{"compound": "Mg3Zn2O5", "space_group": "C2/m", "system": "(100) surface plane, slab thickness = 13.0 Å", "method": "GGA-PBEsol", "mean distance to the nearest neighbour [Å]": 2.016, "distance between the film's outermost nuclei [Å]": 12.07, "shortest distance between two atoms [Å]": 1.865}
{"compound": "Ge3Si", "space_group": "R-3m", "system": "neutral Si antisite on the Ge site (SiGe) (site 1 of 3), supercell size: 72 atoms", "method": "GGA-PBE", "mean outward shift of the defect site's first shell of neighbours [Å]": -0.043, "largest shift of a host atom [Å]": 0.049}
{"compound": "GaNbO4", "space_group": "C2/m", "system": "(110) surface, 7.2 Å film", "method": "GGA-PBE", "electron affinity [eV]": 3.89}
{"compound": "NiAs-type IrSn", "space_group": "P63/mmc", "system": "(10-10) surface plane, slab thickness = 10.4 Å", "method": "GGA-PBEsol", "work function [eV]": 4.49}
{"compound": "α-stannous oxide", "space_group": "P4/nmm", "method": "PBE+D3(BJ)", "density of states within about 0.4 eV of the Fermi level [states/eV per atom]": 0.043}
{"compound": "SiO2", "space_group": "Ima2", "method": "GGA-PBEsol", "lattice constant a [Å]": 9.821, "lattice constant b [Å]": 8.645, "lattice constant c [Å]": 5.148}
{"compound": "Ta2NbVO10", "space_group": "Pm", "method": "GGA-PBEsol", "hole mass (harmonic mean over directions) [m_e]": 2.376}
{"compound": "NiAg2Al3", "space_group": "P4/mmm", "system": "(110) surface, 8.4 Å film", "method": "GGA-PBE", "surface energy [J/m²]": 0.98}
{"compound": "Cu3N (cuprous nitride)", "space_group": "Pm-3m", "system": "neutral interstitial F (F_i), in the copper-rich limit, using a cell of 32 atoms", "method": "GGA-PBEsol", "defect formation energy [eV]": -2.08}
{"compound": "WMoTe4", "space_group": "P-6m2", "system": "I substituting for Te (next to 3 Mo), 1 in 16", "method": "rev-vdW-DF2", "substitution energy [eV]": 0.63}
{"compound": "HfZrO4 (HZO)", "space_group": "Pban", "method": "mBJ", "remark": "doubtful", "hole mass (harmonic mean over directions) [m_e]": 1.596}
{"compound": "tetragonal diiron boride", "system": "neutral B monovacancy (VB), supercell size: 24 atoms", "method": "GGA-PBEsol", "density of states within about 0.4 eV of the Fermi level [states/eV per atom]": 0.938, "spin polarisation near the Fermi level [%]": -0.27, "net spin moment of the cell [μB]": 27, "largest spin moment on one atom [μB]": 1.857}
{"compound": "Sr4SeS3", "space_group": "Pm-3m", "method": "GGA-PBE", "static permittivity": 12.3}
{"compound": "In4AsP3", "space_group": "P-43m", "method": "DFT-LDA", "remark": "doubtful: it includes the strain energy of another functional's geometry", "energy of formation [eV per atom]": -0.19}
{"compound": "TiSiC2", "space_group": "P3m1", "system": "Nb at the Ti position (NbTi) (site 2 of 3), 1/12 substitution", "method": "GGA-PBE", "remark": "doubtful: it includes the strain energy of another functional's geometry", "substitution energy [eV]": 0.82}
{"compound": "Sr2OS", "space_group": "R-3m", "method": "SevenNet-0 (machine-learned potential)", "energy of formation [eV per atom]": -2.35}
{"compound": "W3Ag", "space_group": "Pm-3m", "system": "(111) surface plane, slab thickness = 9.2 Å", "method": "GGA-PBEsol", "mean distance to the nearest neighbour [Å]": 2.708, "distance between the film's outermost nuclei [Å]": 7.460, "shortest distance between two atoms [Å]": 2.673}
{"compound": "Al3V3C4O4", "space_group": "Pm", "method": "GGA-PBE", "lattice constant a [Å]": 7.555, "lattice constant b [Å]": 3.262, "lattice constant c [Å]": 7.828, "β of the conventional cell [°]": 115.6}
{"compound": "RbKPt4Se6", "space_group": "R3m", "system": "Ir at the Pt position (IrPt) (6-fold site), 1/8 substitution", "method": "GGA-PBE", "remark": "doubtful: the moment doesn't fit the electron count, so bands are partly filled on this k-mesh", "net spin moment of the cell [μB]": 0.783, "largest spin moment on one atom [μB]": 0.223}
{"compound": "MgZnO2", "space_group": "Pmmn", "system": "(010) surface plane, slab thickness = 8.5 Å", "method": "HSE06@PBE", "electron affinity [eV]": 2.57}
{"compound": "Mg3Zn5O8", "space_group": "Amm2", "system": "neutral Zn monovacancy (VZn) (site 3 of 3), 32-atom supercell, referenced to the pure elements", "method": "DFT-LDA", "defect formation energy [eV]": 6.22}
{"compound": "Mg2ZrO4", "space_group": "Imma", "system": "La at the Zr position (LaZr), 1/4 substitution", "method": "r²SCAN", "calculated widest gap near the Fermi level [eV]": 3.902, "calculated gap between filled and empty levels [eV]": 0.000}
{"compound": "TaSnSe4", "space_group": "P2/m", "system": "2D sheet, layer count 2", "method": "DFT-LDA", "remark": "doubtful: it includes the strain energy of another functional's geometry", "cleavage energy [J/m²]": 0.35}
{"compound": "In2SeS", "space_group": "P3m1", "system": "2D sheet, 1L", "method": "vdW-DF-C09", "mean electron mass [electron masses]": 0.21}
{"compound": "In2Ga2SSe3", "space_group": "P3m1", "method": "PBE+D3(BJ)", "lattice constant a [Å]": 3.852, "lattice constant c [Å]": 16.24}
{"compound": "Ge3Si4", "space_group": "Cm", "system": "neutral Si antisite on the Ge site (SiGe) (site 3 of 6), supercell size: 42 atoms", "method": "DFT-LDA", "mean outward shift of the defect site's first shell of neighbours [Å]": -0.038, "largest shift of a host atom [Å]": 0.041}
{"compound": "elpasolite (dipotassium sodium hexafluoroaluminate)", "system": "(110) surface plane, slab thickness = 5.7 Å", "method": "r2SCAN+D3(BJ)-ATM", "ionization potential [eV]": 7.76}
{"compound": "FeCoPtPdNi8", "space_group": "Pm", "method": "revPBE", "calculated band gap [eV]": 0.00}
{"compound": "SnF2 (tin(II) fluoride)", "space_group": "P212121", "method": "GGA-PBE", "calculated widest gap near the Fermi level [eV]": 3.237, "calculated gap between filled and empty levels [eV]": 3.237}
{"compound": "TiCrN2", "space_group": "P4/mmm", "method": "SevenNet-0 (machine-learned potential)", "lowest optical phonon at the zone centre (negative if imaginary) [cm⁻¹]": 91.59}
{"compound": "Ta2O5", "space_group": "Cmmm", "system": "(010) surface, 13.1 Å film", "method": "GGA-PBE", "ionization potential [eV]": 5.60}
{"compound": "Mo3ReS8", "space_group": "Cm", "system": "sheet, 1 layer", "method": "DFT-LDA", "work function [eV]": 4.41}